| compound | symmetry | system | functional | remark | result |
|---|---|---|---|---|---|
| ordered Hf₀.₅Zr₀.₅S₂ | P3m1 | - | rev-vdW-DF2 | - | electron band mass 0.66 m₀ |
| ordered SnCd₀.₅Zn₀.₅O₂ | P4/mmm | - | r2SCAN | - | electronic DOS in a window of about ±0.2 eV centered on the Fermi energy 0.168 states/eV per atom; Voigt–Reuss–Hill shear modulus 35.01 GPa; E_VRH 96.07 GPa; elastic constant C11 175.6 GPa; elastic constant C12 99.07 GPa; elastic constant C13 97.91 GPa |
| ordered Sn₀.₂Ge₀.₈S₀.₂Se₀.₈ | C2/m | (001) in-plane biaxial strain of +0.5% | PBEsol | - | largest Sn–ligand distance in the first coordination shell 2.910 Å; lattice strain Δd/d0 of the (001) planes -0.311 % |
| WSnS₄ | P-3m1 | - | HSE06 | doubtful: the step to a band edge, which was taken from another method's bands, may not hold here | theoretical min. direct gap 1.562 eV |